1. diamond cubic Si (space group Fd-3m), S on Si's site, in its lowest form at each charge: DD-r²SCAN principal value of the isotropic elastic dipole tensor, P, for q = 0 (positive = expansive) -0.7 eV
2. magnesium oxide, O_i, most stable configuration of each charge state: DD-r²SCAN (remark: not checked against measurements) one third of the trace of the isotropic elastic dipole tensor, Tr(P)/3, in the -2 charge state with the Fermi energy at the valence-band edge (positive if the defect expands the lattice) 31.5 eV